HSE06 gives RbScGeSe3 [P2_1/m] a calculated band gap of 1.6 eV.
r2SCAN gives Hf3PdPt2ZnIn2 [Amm2] a shear modulus of 70.6 GPa, a Young's modulus of 184 GPa, a Poisson ratio of 0.30, a density of 13.3 g/cm³, a hydrostatic bulk modulus of 152 GPa and a universal anisotropy index of 0.22.
r²SCAN+U gives Tl2FeSnF6 [Pmmn] an electrons per atom (filled shells, Tl 6s) of 1.9, a band centre from the valence band top (filled shells, Tl 6s) of -4.58 eV, an electrons per atom (filled shells, Tl 6p) of 0.5, a band centre from the valence band top (filled shells, Tl 6p) of -4.85 eV, an electrons per atom (filled shells, Fe 3d) of 6.1 and a band centre from the valence band top (filled shells, Fe 3d) of -3.35 eV.
r2SCAN predicts that Y4PS3 [Cmmm] has a wavelength (dip in reflectance) of 490 nm and a reflectance (dip in reflectance) of 5 %.
r²SCAN shifted to the HSE06 gap gives Ba2CuTeO6 [C2/m] a refractive index at 589 nm (nearly perpendicular to the bc plane) of 1.96, a refractive index at 589 nm (at 15° from b) of 2.01 and a refractive index at 589 nm (at 16° from c) of 2.03.
r2SCAN gives La2AuZn7 [P-4m2] a states at the Fermi level of 0.78 per eV per atom.
r2SCAN predicts that Sr2Zn7 [R-3m] has a bulk modulus of 55 GPa.
r2SCAN predicts that YIrC2 [Amm2] has a shear modulus of 77.4 GPa, a Young's modulus of 202 GPa, a Poisson ratio of 0.31, a density of 9.34 g/cm³, a hydrostatic bulk modulus of 151 GPa and a universal anisotropy index of 1.2.
r2SCAN gives BiRuS [P2_1/c] a quadrupole coupling size (Ru) of 67.2 MHz, a highest NQR line (Ru) of 20.0 MHz, a field gradient Vzz (S) of -2.51 ×10²¹ V/m², a field gradient's asymmetry (S) of 0.98, a quadrupole coupling size (S) of 4.20 MHz and a highest NQR line (S) of 2.42 MHz.
r²SCAN + spin-orbit coupling gives Cs2TlIrBr6 [Fm-3m] a valence spin splitting of 0.00 meV, a valence spin splitting coefficient α of 0.00 eV Å, a conduction spin splitting of 0.00 meV and a conduction spin splitting coefficient α of 0.00 eV Å.
r2SCAN gives Li3HoSb2 [P-3m1] a permittivity at 633 nm (ε1) of 13 and a permittivity at 633 nm (ε2) of 16.
r2SCAN gives Zr3S [Cmcm] a mean interband ε2 from 800 to 2500 nm of 41.
r2SCAN predicts that K3CdH5 [I4/mcm] has an electrons per atom (filled shells, K 3p) of 6.0, a band centre from the valence band top (filled shells, K 3p) of -13.18 eV, an electrons per atom (filled shells, Cd 4d) of 9.9, a band centre from the valence band top (filled shells, Cd 4d) of -7.38 eV, an electrons per atom (filled shells, H 1s) of 1.6 and a band centre from the valence band top (filled shells, H 1s) of -1.38 eV.
r²SCAN+rVV10 predicts that C34H30N4O2 [P-1] has an electron mass (at 3° from [10−1]) of 4.1 m_e and an electron mass (at 10° from [1−11]) of 17 m_e.
r2SCAN gives Sc3NiC4 [Immm] an elastic constant (C44) of 133 GPa, an elastic constant (C55) of 122 GPa and an elastic constant (C66) of 136 GPa.
r²SCAN+rVV10 predicts that Rb2TlMg2Br7 [I4/mmm] has a band centre from the valence band top (filled shells, Br 4p) of -1.38 eV.
r2SCAN predicts that Ti2Ta [P-1] has a states at the Fermi level of 1.21 per eV per atom.
r²SCAN+rVV10 predicts that C15H17NO2S [P2_1] has an energy above hull of 168 meV/atom, a cohesive energy of 4.84 eV/atom and a density of 1.40 g/cm³.
r2SCAN predicts that Sr2Pd2Si [Fdd2] has a mean Bader basin volume (Sr) of 19.9 Å³, a mean Bader basin volume (Pd) of 26.5 Å³ and a mean Bader basin volume (Si) of 24.6 Å³.
r²SCAN+rVV10 predicts that CaCl2·4H2O [P-1] has an electron mass (at 5° from the normal to the ac plane) of 0.42 m_e, an electron mass (at 3° from a) of 0.45 m_e and an electron mass (at 6° from c) of 0.47 m_e.
r²SCAN+rVV10 predicts that LiCa2LaSe4 [P2/m] has a nearest neighbours (Li–Se) of 2.89 Å, a nearest neighbours (Ca–Se) of 2.91 Å and a nearest neighbours (La–Se) of 2.95 Å.
HSE06 predicts that Ba2LaPaO6 [P2_1/c] has a calculated least direct gap of 5.46 eV, a calculated band gap with spin-orbit coupling of 4.92 eV and a calculated least direct gap with spin-orbit coupling of 5.07 eV.
r2SCAN predicts that SrRu2GeN [Cmcm] has an elastic constant (C44) of 58.9 GPa, an elastic constant (C55) of 80.5 GPa and an elastic constant (C66) of 70.3 GPa.
r2SCAN predicts that Ca2Ni4GeSi3 [P-4m2] has a volume of 15 Å³ per atom.
r2SCAN gives Fr2RbZnF6 [Fm-3m] a field gradient Vzz (Fr) of 0.00 ×10²¹ V/m², a field gradient Vzz (Rb) of 0.00 ×10²¹ V/m², a field gradient Vzz (Zn) of 0.00 ×10²¹ V/m², a field gradient Vzz (F) of 12.1 ×10²¹ V/m² and a field gradient's asymmetry (F) of 0.00.
r²SCAN+rVV10 gives C24H24Cl6Sb [P-1] a states at the Fermi level of 0.045 per eV per atom.
r2SCAN predicts that Hg2P3Br [Pbcn] has a nearest neighbours (P–P) of 2.20 Å, a nearest neighbours (Hg–P) of 2.45 Å and a nearest neighbours (Hg–Br) of 3.21 Å.
r2SCAN gives Y5Zn2Te [I4/mcm] an electrons per atom (filled shells, Te 5p) of 4.5 and a band centre from the Fermi level (filled shells, Te 5p) of -4.53 eV.
r2SCAN predicts that LaYAu2 [P4/mmm] has an absorption of a small sphere in water (400 to 700 nm) of 31 μm²/μm³ and an absorption of a small sphere in water (700 to 1350 nm) of 7.2 μm²/μm³.
r2SCAN predicts that PtAg5Zn6 [Immm] has a states at the Fermi level of 0.25 per eV per atom.
r2SCAN gives ScAu6Zn8 [R-3] a calculated band gap of 0.0 eV.
r2SCAN gives HfZrAs2S2 [Imm2] an electrons per atom (filled shells, Hf 5d) of 2.8, an electrons per atom (filled shells, Zr 4d) of 2.8, an electrons per atom (filled shells, As 4s) of 1.6, a band centre from the Fermi level (filled shells, As 4s) of -10.90 eV, an electrons per atom (filled shells, As 4p) of 3.6 and a band centre from the Fermi level (filled shells, As 4p) of -3.04 eV.